Task: estimate the DFT-r2SCAN result for an In atom (neighbours O at 2.10, 2.21, 2.28 and 2.46 Å; nearest metal Ga at 2.87 Å; 2.55 Å from the defect) with the most spin in its sphere at an O vacancy holding one H (charge 0; as H on metal; the missing O was bonded to 1 In and 2 Ga; nearest metals Ga at 1.9 Å, In at 2.6 Å, Ga at 2.7 Å, In at 3.0 Å and In at 3.6 Å) in amorphous indium gallium zinc oxide with an atomic ratio of In:Ga:Zn = 1:2:1 (remark: not checked against measurements; a learned potential made the glass; this method's Ga and In couplings were 30 to 70% too small in two measured radicals; the isotropic part lacks core polarization; this form is never the stable one in HSE06).
Answer: ¹¹⁵In isotropic hyperfine coupling constant 7409 MHz, ¹¹⁵In A-tensor principal value (smallest by absolute value) 7318 MHz, middle eigenvalue of the In-115 hyperfine matrix (ordered by magnitude) 7328 MHz and ¹¹⁵In A-tensor principal value (largest by absolute value) 7582 MHz

Q: What does rev-vdW-DF2//r2SCAN+rVV10 give for the etch step (*O)3Si(OH) + HF(g) → (*O)2SiF(OH) + *OH (HF breaking the Si-O back bond, with a neighbouring group of the surface as the proton's relay) on a-SiO2 with 4.1 OH/nm² (starting geometry around one Si atom: Si-O bonds of 1.60, 1.63, 1.64 and 1.64 Å, in a cell of 1.45 nm²) (remark: r2SCAN+rVV10 missed its lab check on barriers; a higher saddle may lie on the way; a lower path may exist; one patch of a glass that a learned potential made; one site of one small amorphous model; the saddle covers only a later part of the step; the surface is metastable, as it has a lower form)?
A: The Ea from the adsorbed state is 2.26 eV and the energy of the transition state relative to the isolated reactants is 1.71 eV.

Q: What does DFT-HSE06 give for V_O with added H near the a-Al2O3/a-InGaZn4O7 interface (depth in a-InGaZn4O7 = 2.2 Å, relative to interface 1) (remark: one site in one model; a lower structure may be missing; the passivant doesn't stay bonded at the defect; includes a wider rearrangement of the stack; its depth differs with its charge; not checked against measurements)?
A: The H binding energy with EF at the valence band edge of a-InGaZn4O7 (free-atom reference, positive = bound) is 4.67 eV and the binding energy with respect to atomic H (positive = exothermic binding) at EF = EV + Eg/2 of amorphous InGaZn4O7 is 3.43 eV.

Task: estimate the DFT-r2SCAN result for zinc blende ZnO doped with 4.17% Be on the cation sites (zero pressure, one Zn46Be2O48 SQS) (remark: not checked against measurements).
Answer: relative energy with respect to the wurtzite phase 16.2 meV per formula unit

Q: What does ωB97M-V//ωB97X-D3(BJ) give for gaseous PH2(OH) (name: hydroxyphosphine) (remark: not checked against measurements)?
A: The vertical ionization energy is 9.99 eV and the ionization energy (adiabatic) is 9.18 eV.

Q: What does r2SCAN-D4//ωB97X-D3(BJ) give for the dissociative (e,2e) reaction of gas-phase HfF3(OH) leading to neutral HfF2(OH) and the F⁺ ion (remark: not checked against measurements)?
A: The 0 K thermochemical limit for the reaction is 24.43 eV.

Q: What does DFT-r2SCAN give for tetragonal molybdenum disilicide (MoSi2) (space group I4/mmm) (C11b structure, uniaxial tension along [100], all other stress components relaxed)?
A: The true stress at 1% tensile strain is 3.76 GPa, the true stress at 2.5% tensile strain is 9.09 GPa, the true stress at 5% tensile strain is 17.2 GPa, the true stress at 7.5% tensile strain is 24.2 GPa, the true stress at 10% tensile strain is 30.3 GPa and the true stress at 12.5% tensile strain is 35.3 GPa.

Task: estimate the DFT-HSE06 result for a pair made of a B atom occupying a Si lattice site and an O atom occupying a N lattice site in β-silicon nitride (space group P63/m) (charge -1, spin 1/2, on the N site with 3 Si at a mean 1.74 Å, about C1 symmetry, nucleus: N with 1 B at 1.54 Å and 2 Si at 1.70 to 1.71 Å, 1.54 Å from the atom with the most spin) (remark: this charge is never the stable one).
Answer: a_iso(¹⁴N) 15.2 MHz, ¹⁴N anisotropic hyperfine constant b (A∥ = a + 2b) 1.83 MHz, CQ(¹⁴N) -2.39 MHz, asymmetry parameter η 0.51, Voronoi atomic spin population ρ 0.043 electrons and s contribution to the site's PAW-sphere spin magnetisation 0.004 electrons

Q: What does ωB97M-V//ωB97X-D3(BJ) give for the gas-phase dissociation AlMe3⁺ → AlMe2 + CH3⁺ (remark: not checked against measurements)?
A: The dissociation energy D_0 is 4.47 eV.

Q: What does ωB97M-V/SMD//B3LYP-D4 give for the neutral hydrolysis of the Si–H bond of SiGe in aqueous media (cluster model: Si(GeH3)F2–H) (associative route in pure H₂O, 3 explicit waters in addition to the reactants) (remark: this method missed its lab check)?
A: The overall free-energy barrier ΔG‡ (25 °C, largest climb from the reactants or any earlier minimum) is 66.6 kJ mol⁻¹ and the log₁₀(k_TST/s⁻¹) per bond (pure H₂O, 25 °C) is 1.1.

Q: What does r2SCAN+rVV10 give for the reaction HfCl4 → HfCl3* + Cl* at a full inhibitor layer of (dimethylamino)trimethylsilane (bound by SiMe3(NMe2) → SiC3H9* + C2H6N*; 0.8 per nm²) on bare amorphous HfO2 substrate (in-plane cell area 1.19 nm²) (remark: not checked against measurements; from a constrained structure, not a true saddle; one patch of a glass that a learned potential made)?
A: The apparent barrier (transition state vs. separated reactants) is -3.04 eV, the activation barrier relative to the adsorbed state is 0.04 eV and the inhibitor-induced shift in transition-state energy (inhibited minus uninhibited surface, each at its best site) is 0.65 eV.

Q: What does PBEsol (partly with r2SCAN force constants) + T-matrix and Boltzmann transport give for a Co atom occupying a B lattice site in c-boron nitride (charge state -1, 3 unpaired electrons, free-carrier scattering neglected, defect concentration 1 × 10²⁰ cm⁻³) (remark: the same calculation in r2SCAN missed its lab check on dopants that give free carriers; the defect's scattering is probably a little low; leaves out scattering by the defect's spin or reorientation)?
A: The lattice thermal conductivity κL at 200 K is 555 W/m·K, the lattice thermal conductivity κL at 400 K is 313 W/m·K and the lattice thermal conductivity κL at 600 K is 262 W/m·K.

Q: What does LAK on r2SCAN geometries give for an In atom (neighbours O at 2.11, 2.13, 2.24, 2.43, 2.63 and 2.63 Å; nearest metal Ga at 2.96 Å; 1.92 Å from the defect) with the most spin in its sphere at an O vacancy (charge +1; the missing O was bonded to 3 In and 1 Ga; nearest metals Ga at 1.7 Å, In at 1.9 Å, In at 2.4 Å, In at 3.2 Å and Ga at 3.4 Å) in amorphous In-Ga oxide (In:Ga = 3:1) (remark: a learned potential made the glass; it may ionize in a larger cell; this form is never the stable one in HSE06)?
A: The atomic s spin population ρs in the PAW sphere is 0.097 electrons, the np↑ − np↓ within the atomic PAW sphere is 0.065 electrons and the d-orbital spin population in the atom's PAW sphere is 0.003 electrons.

Q: What does optB88-vdW//r2SCAN+rVV10 give for the reaction BuPO3H2 → C4H10O3P* + H* (by C-H scission; BuPO3H2 = butylphosphonic acid) on Pt(111) (clean surface) (in-plane cell area 1.07 nm²) (remark: not checked against measurements; its electronic state is in doubt)?
A: The energy of the adsorbed products relative to the separated reactants is -1.18 eV.

Task: estimate the harmonic transition-state theory on RPBE//rev-vdW-DF2 result for *CH3C(C)C(C)CH3 + *O → *CH3C(C)C(C)CH2 + *OH on Ru(10-11).
Answer: log10 of the forward reaction rate per site in s⁻¹ at unit coverages and 200 °C 0.5, log10 of the forward reaction rate per site in s⁻¹ at unit coverages and 300 °C 2.6, log10 of the forward reaction rate per site in s⁻¹ at unit coverages and 400 °C 4.0 and log10 of the reverse reaction rate per site in s⁻¹ at unit coverages and 300 °C 10.8

Task: estimate the r2SCAN-D4/SMD//B3LYP-D4 result for the aqueous cleavage of the Si-O bond of Si(CH2SiH3)(OH)2-OSiH3 (a cluster model of a low-k film or a silane's monolayer) by HF with H3O⁺ (3 further explicit waters, etchant at 1 mol/L, its parts already together, associative path) (remark: this method missed its lab check; the change with temperature is unreliable).
Answer: log10 k (Eyring, per bond, k in s⁻¹, 80 °C, 1 M preassociated etchant) 0.9

Task: estimate the rev-vdW-DF2 result for the reaction Ni(tmeda)Cl2* → NiCl2* + tmeda* on Al/Ni-terminated NiAl(110) (tmeda: tetramethylethylenediamine) (remark: this method missed its lab check; the path may rise further; only an estimate, as no saddle converged).
Answer: reaction barrier measured from the adsorbed reactant 0.43 eV and transition-state energy relative to the gas-phase reactant -1.18 eV

Q: What does r2SCAN+rVV10 give for the reaction Al(acac)* + 2 F* → Al vacancy + AlF2(acac)(g) at a top Al atom (originally bonded to 3 O and 3 F) on fluorinated α-Al2O3(0001) with 15.3 F/nm² (1.37 nm² slab cell) (remark: not checked against measurements)?
A: The energy required for desorption of the etch product is 2.03 eV.

Task: estimate the r2SCAN+rVV10 result for antipolar orthorhombic (Pbca) ZrO2 with Y on 12.5% of the cation sites and compensating vacancies on 3.12% of the O sites (stress-free, one quasi-random Zr28Y4O62 cell).
Answer: mean Bader charge on Y atoms 2.25 e, mean Bader charge on Zr atoms 2.68 e and mean Bader charge on O atoms -1.36 e

Q: What does r2SCAN+rVV10 give for pentanenitrile adsorbed on Cu(111) (clean surface) (in-plane cell area 0.88 nm²)?
A: The d(N_ads–Cu_surf), shortest is 1.96 angstrom and the q_Bader of the adsorbed molecule is -0.06 e.

Q: What does CCSD(T)//ωB97X-D3(BJ) give for the gas-phase dissociative ionization e⁻ + Se(CF3)Cl → Se(CF3) + Cl⁺ + 2 e⁻ (remark: not checked against measurements)?
A: The 0 K thermochemical limit for the reaction is 15.45 eV.

Task: estimate the r2SCAN-D4//ωB97X-D3(BJ) result for dissociative ionization of gas-phase AsH2I by electron impact to give AsHI⁺ + H + 2e⁻ (remark: not checked against measurements).
Answer: 0 K thermochemical limit for the reaction 11.41 eV

Task: estimate the r2SCAN on r2SCAN+rVV10 geometries result for Ta-doped 2H-WSe2 (P63/mmc) with 3.12% of W sites substituted (5.0×10²⁰ cm⁻³) (periodically doped bulk layered solid, neutral dopants, cell held at the pristine r2SCAN+rVV10 size and shape, no spin-orbit interaction) (remark: not checked against measurements).
Answer: number of free holes per dopant atom 1

Q: What does RPBE//rev-vdW-DF2 give for the reaction Mo(HBr)(NH2)Br3* → Mo(NH2)Br3* + HBr* on Mo/N-terminated β-Mo2N(001)?
A: The reaction barrier measured from the adsorbed reactant is 0.03 eV.

Q: What does scalar-relativistic r2SCAN give for a free pair of neutral iodine and bismuth atoms (lowest electronic state found, relative to the separated-atom limit) (remark: not checked against measurements; lacks spin-orbit coupling, which matters here)?
A: The pair interaction energy at an interatomic distance of 1.2 Å is 168.8 eV, the pair interaction energy at an interatomic distance of 1.3 Å is 113.5 eV, the pair interaction energy at an interatomic distance of 1.4 Å is 77.34 eV, the pair interaction energy at an interatomic distance of 1.5 Å is 52.96 eV, the pair interaction energy at an interatomic distance of 1.6 Å is 36.15 eV and the pair interaction energy at an interatomic distance of 1.8 Å is 16.03 eV.

Q: What does r2SCAN ΔSCF on HSE06 geometries give for a Zr atom (bonded to 7 O at 2.03 to 2.37 Å; 6.3 Å into the orthorhombic Hf0.5Zr0.5O2 from the interface) in a stack of interface model of orthorhombic Hf0.5Zr0.5O2(100) on a-SiO2 (remark: atoms' shifts narrowly missed their lab check; one small model of the interface; the alloy is an ordered stand-in)?
A: The Zr 3d core-level shift relative to the mean binding energy inside orthorhombic Hf0.5Zr0.5O2 is -0.01 eV.

Q: What does HSE06 on r2SCAN geometries give for an O atom (bonded to 2 Ga and 1 Zn; 3.40 Å from the defect) at an O vacancy (charge 0; the missing O was bonded to 1 In, 1 Ga and 1 Zn; nearest metals Zn at 1.7 Å, In at 2.0 Å, Ga at 2.6 Å, Zn at 3.2 Å and Ga at 3.6 Å) in amorphous indium gallium zinc oxide with an atomic ratio of In:Ga:Zn = 1:3:2 (remark: such values missed their lab check; a learned potential made the glass)?
A: The C_Q(¹⁷O) is 3.88 MHz.

Task: estimate the DFT-r2SCAN result for cubic tantalum metal (Ta) (space group Im-3m) ((112)[-1-11] shear test under a steady hydrostatic tensile preload of 2 GPa, otherwise free to deform, stress and strain zeroed after preloading).
Answer: shear stress based on instantaneous area at a shear strain γ of 1.4% 0.75 GPa, shear stress based on instantaneous area at a shear strain γ of 3.5% 1.91 GPa, shear stress based on instantaneous area at a shear strain γ of 7% 3.76 GPa, shear stress based on instantaneous area at a shear strain γ of 10.5% 5.09 GPa and shear stress based on instantaneous area at a shear strain γ of 14% 5.61 GPa

Task: estimate the DFT (LDA) result for perovskite SrTiO3 with 4 Ba for Sr in 8 formula units (one quasi-random cell, (001) film clamped to the lattice of SrMoO3, space group Cc, pseudocubic axes a ≤ b, single domain at 0 K and fixed strain) (remark: the same calculation in r2SCAN+rVV10 missed its lab check; for one orientation of the dopants; the cell is polar, so this may be a frozen ferroelectric's response; r2SCAN+rVV10 missed a lab check of how strain shifts anatase's soft mode; omits the quantum motion that keeps real SrTiO3 non-polar).
Answer: out-of-plane induced polarization at 1 MV/cm (softer sense) 19.99 μC/cm² and out-of-plane energy storage density at 1 MV/cm (softer polarity) 6.37 J/cm³

Task: estimate the DD-RSH-CAM result for a Bi atom occupying a Hf lattice site in triclinic ordered Hf0.5Zr0.5O2 (space group P-1) (chemically ordered alloy) (remark: this method missed its lab check).
Answer: most positive stable charge 1 e and lowest stable net charge -1 e

Q: What does r2SCAN on HSE06 geometries give for interstitial Al in diamond cubic Si (space group Fd-3m) (charge +2, spin 1/2, about Td symmetry, nucleus: Si with 4 Si at 2.35 to 2.36 Å, 9.73 Å from the atom with the most spin, mean of 12 alike) (remark: the isotropic part lacks core polarization)?
A: The isotropic hyperfine constant a(²⁹Si) is -2.69 MHz and the anisotropic ²⁹Si hyperfine constant b (A∥ = a + 2b) is -0.31 MHz.

Q: What does CCSD(T)//ωB97X-D3(BJ) give for the gas-phase addition MoOCl3 + SiH4 → Mo(SiH3)(OH)Cl3 (remark: not checked against measurements; its basis overbinds saddles with such heavy atoms, so the barrier is probably too low)?
A: The Δ‡H at 298 K (doublet PES, referenced to separated reactants) is 150.8 kJ mol⁻¹.